Computed values

the decomposition of (CH3)2NNH2* into CH3N(CH2)NH2* and H* over Ru(0001) with MeCp preadsorbed at 1.9 × 10¹⁴ cm⁻² (slab cell with a surface area of 1.59 nm²) was studied in harmonic transition-state theory on optB88-vdW//rev-vdW-DF2 (remark: the same calculation in rev-vdW-DF2 missed its lab check on clean surfaces' barriers; any barrier to entering the layer is left out; may be too fast, as any rise to the separated fragments isn't counted), where its log10 of the reactive uptake coefficient at 300 °C, excluding site blocking by the layer equals -0.1. SiH3Cl(a) → SiH3(a) + Cl(a) on Si-terminated TaSi2(10-12) predosed to a coverage of 7.9 Br atoms/nm² (slab cell with a surface area of 1.53 nm²) was studied in harmonic transition-state theory on r²SCAN+rVV10//rev-vdW-DF2 (remark: the same calculation in rev-vdW-DF2 missed its lab check on clean surfaces' barriers; the layer has a lower arrangement that the search missed; the surface itself rearranges; the layer rearranges into a higher form than its reference, and a lower one may exist; may include a further rebuilding of the surface), where its log10 of the reactive uptake coefficient at 300 °C, excluding site blocking by the layer equals -20.3. the reaction Mo((CH3)3CN)2(N(CH3)2)2* → Mo((CH3)3CN)2(N(CH3)2)* + N(CH3)2* on Mo(110) precovered with 9.1 CO per nm² (1.75 nm² cell) was studied in harmonic transition-state theory on r²SCAN+rVV10//rev-vdW-DF2 (remark: the same calculation in rev-vdW-DF2 missed its lab check on clean surfaces' barriers; any barrier to entering the layer is left out; may be too fast, as any rise to the separated fragments isn't counted), where its log10 of the reactive uptake coefficient at 300 °C, excluding site blocking by the layer equals 0.0. SiCl4* dissociation to SiCl3* + Cl* on the (110) face of Si-terminated Mo3Si carrying 3.0 CO per nm² (slab cell with a surface area of 1.35 nm²) was studied in harmonic transition-state theory on RPBE//rev-vdW-DF2 (remark: any barrier to entering the layer is left out; DFT didn't follow the whole path; may be too fast, as any rise to the separated fragments isn't counted), where its log10 of the reactive uptake coefficient at 300 °C, excluding site blocking by the layer equals -12.8. Within harmonic transition-state theory on r²SCAN+rVV10//rev-vdW-DF2, CH3OH* → CH3O* + H* on Rh(211) already carrying 5.6 × 10¹⁴ Cl adatoms/cm² (slab cell with a surface area of 1.07 nm²) (remark: the same calculation in rev-vdW-DF2 missed its lab check on clean surfaces' barriers; any barrier to entering the layer is left out; the slab's lower magnetic state isn't used) is found to have a log10 of the reactive uptake coefficient at 300 °C, excluding site blocking by the layer of -3.1. the reaction Ir(EtCp)(chd)* → Ir(cyclo[C(CHCH3)CHCHCHCH])(chd)* + H* on Ir(211) precovered with 7.7 CO per nm² (1.82 nm² cell, chd: 1,3-cyclohexadiene) was studied in harmonic transition-state theory on rev-vdW-DF2 (remark: this method missed its lab check on clean surfaces' barriers; the barrier may be far too high, as the path may not begin at the reactant's lowest pose; may be too fast, as any rise to the separated fragments isn't counted), where its log10 of the reactive uptake coefficient at 300 °C, excluding site blocking by the layer equals -0.2. Within harmonic transition-state theory on rev-vdW-DF2, the reaction Ni(CH2CHCH2)(Cp)* → Ni(cyclo[CCHCHCHCH])(CH2CHCH2)* + H* on Ni-terminated δ-Ni2Si(100) (axes b < a < c) precovered with 22.9 Ni per nm² (slab cell with a surface area of 1.05 nm²) (remark: this method missed its lab check on clean surfaces' barriers; the program warned about an electronic state; may be too fast, as any rise to the separated fragments isn't counted) is found to have a log10 of the reaction probability per incident gas molecule at 300 °C of 0.0. the reaction SiHI3* → SiHI2* + I* on Si-terminated HfSi(210) (axes b < c < a) was studied in harmonic transition-state theory on rev-vdW-DF2 (remark: this method missed its lab check on barriers; it probably has a faster way to split; further bonds break past the saddle), where its log10 of the reaction probability per incident gas molecule at 300 °C equals 0.0. Within harmonic transition-state theory on optB88-vdW//rev-vdW-DF2, the reaction Ni(dmap)2* → Ni(dmap)* + dmap* on Ni/Si-terminated NiSi(111) precovered with 10.4 O per nm² (1.54 nm² cell, dmap: 1-dimethylamino-2-propoxide) (remark: the same calculation in rev-vdW-DF2 missed its lab check on clean surfaces' barriers; the layer has a lower arrangement that the search missed; the barrier may be far too high, as the path may not begin at the reactant's lowest pose; the surface itself rearranges; counts from the reactant's rearranged layer; the top may be too high, as its layer is in a higher form than the reactant's; may include a further rebuilding of the surface; a lower path may have been missed; any barrier to entering the layer is left out) is found to have a log10 of the reactive uptake coefficient at 300 °C, excluding site blocking by the layer of 0.0. Within harmonic transition-state theory on r²SCAN+rVV10//rev-vdW-DF2, IrCl(CO)3* → IrCl(CO)2* + CO* on the (110) face of IrAl, Al/Ir-terminated, with 2.0 CH3CH(CH2)CH3 nm⁻² preadsorbed (slab cell with a surface area of 1.02 nm²) (remark: the same calculation in rev-vdW-DF2 missed its lab check on clean surfaces' barriers; may be too fast, as any rise to the separated fragments isn't counted; further bonds break past the saddle) is found to have a log10 of the reactive uptake coefficient at 300 °C, excluding site blocking by the layer of 0.0. Within harmonic transition-state theory on optB88-vdW//rev-vdW-DF2, the reaction Si3H8* → SiH3SiHSiH3* + H* on Si-terminated C54-TiSi2(111) precovered with 3.9 (Cp) per nm² (slab cell with a surface area of 1.82 nm²) (remark: the same calculation in rev-vdW-DF2 missed its lab check on clean surfaces' barriers; the layer has a lower arrangement that the search missed; the surface itself rearranges; the layer rearranges into a higher form than its reference, and a lower one may exist; the barrier may be too low, as DFT didn't follow the whole path) is found to have a log10 of the reactive uptake coefficient at 300 °C, excluding site blocking by the layer of -18.2. Within harmonic transition-state theory on optB88-vdW//rev-vdW-DF2, the reaction Co(tmeda)Cl2* → CoCl2* + tmeda* on Co/Si-terminated CoSi(100) precovered with 20.5 Co per nm² (1.56 nm² cell, tmeda: tetramethylethylenediamine) (remark: the same calculation in rev-vdW-DF2 missed its lab check on clean surfaces' barriers; only an estimate, as no saddle converged; may be too fast, as any rise to the separated fragments isn't counted) is found to have a log10 of the reaction probability per incident gas molecule at 300 °C of 0.0. Within harmonic transition-state theory on r²SCAN+rVV10//rev-vdW-DF2, the reaction AlCl3* → AlCl2* + Cl* on Al-terminated γ-TiAl(110) precovered with 4.4 N(CH3)2 per nm² (1.37 nm² cell) (remark: the same calculation in rev-vdW-DF2 missed its lab check on clean surfaces' barriers; the saddle has no imaginary mode on a rigid slab; the layer rearranges into a higher form than its reference, and a lower one may exist; any barrier to entering the layer is left out; the slab's lower magnetic state isn't used; may be too fast, as any rise to the separated fragments isn't counted) is found to have a log10 of the reactive uptake coefficient at 300 °C, excluding site blocking by the layer of 0.0. the reaction CO* → C* + O* on Al/Co-terminated CoAl(110) precovered with 6.6 CO per nm² (slab cell with a surface area of 0.91 nm²) was studied in harmonic transition-state theory on r²SCAN+rVV10//rev-vdW-DF2 (remark: the same calculation in rev-vdW-DF2 missed its lab check on clean surfaces' barriers; the layer rearranges into a higher form than its reference, and a lower one may exist; any barrier to entering the layer is left out; the slab's lower magnetic state isn't used), where its log10 of the reactive uptake coefficient at 300 °C, excluding site blocking by the layer equals -1.8. Cl transfer to the surface (MoOCl4* → MoOCl3* + Cl*) on the Si-terminated (112) slab of tetragonal MoSi2 with a preadsorbed H layer of 7.3 atoms nm⁻² (slab cell with a surface area of 1.24 nm²) was studied in harmonic transition-state theory on RPBE//rev-vdW-DF2 (remark: the saddle has no imaginary mode on a rigid slab; the surface itself rearranges; the layer rearranges into a higher form than its reference, and a lower one may exist; any barrier to entering the layer is left out; may be too fast, as any rise to the separated fragments isn't counted), where its log10 of the reactive uptake coefficient at 300 °C, excluding site blocking by the layer equals -2.4. the reaction Al(C2H5)2(EtCp)* → Al(C2H5)(EtCp)* + C2H5* on Al/Ru-terminated RuAl(110) was studied in harmonic transition-state theory on optB88-vdW//rev-vdW-DF2 (remark: the same calculation in rev-vdW-DF2 missed its lab check on barriers), where its log10 of the reaction probability per incident gas molecule at 300 °C equals 0.0.